We ran r²SCAN on Li2UNp2S6 (C2/m) and found that its on-site magnetic moment m_U is 2.06 Bohr magnetons and its on-site magnetic moment m_Np is 3.55 Bohr magnetons.

We ran r2SCAN+U+rVV10 on CsSrMnBr5 (#15) and found that its on-site magnetic moment m_Mn is 4.44 Bohr magnetons.

We ran r2SCAN+U on AgNi2CoF8 (#65) and found that its on-site magnetic moment m_Ag is 0.49 Bohr magnetons, its on-site magnetic moment m_Ni is -1.73 Bohr magnetons and its on-site magnetic moment m_Co is 2.73 Bohr magnetons.

When Ni8PtB2 (#12) is calculated with r²SCAN, the on-site magnetic moment m_Pt is 0.08 Bohr magnetons.